Simulation summary

Calculations on the (01$\bar{1}$2) surface of Sr$_{2}$Rh$_{3}$Ir (space group No. 166) (Sr termination above RhIr) with r2SCAN yield a workfunction of 2.45 eV. Calculations on the (111) surface of Mn$_{3}$GeC (space group No. 221) (Mn$_{3}$Ge termination above C) with r2SCAN yield a workfunction of 4.26 eV. Calculations on the (10$\bar{1}$2) surface of Y$_{3}$As$_{2}$Te (space group No. 164) (Y termination above YAs$_{2}$Te) with r2SCAN+rVV10 yield a workfunction of 3.11 eV. Calculations on the (001) surface of BaRhGe3 (space group I4mm) (ending in half a plane of Ba over Rh) with r2SCAN yield a workfunction of 1.82 eV. Calculations on the (111) surface of B2 ScAu (Au termination above Sc) with r2SCAN yield a workfunction of 3.76 eV. With r2SCAN+U, we obtain for the (110) surface of Co$_{2}$IrO$_{6}$ (space group No. 136) (O (out of 3 O) termination above 2 O (out of 3 O) and Co$_{4}$Ir$_{2}$O$_{6}$) a workfunction of 6.61 eV. Calculations on the (0001) surface of Fe$_{2}$Co$_{3}$Ge (space group No. 164) (Ge termination above Co) with r2SCAN yield a workfunction of 4.95 eV. With r2SCAN, we obtain for the (101) surface of CaRuZn (space group No. 74) (RuZn$_{2}$ termination above Ca) a workfunction of 4.31 eV.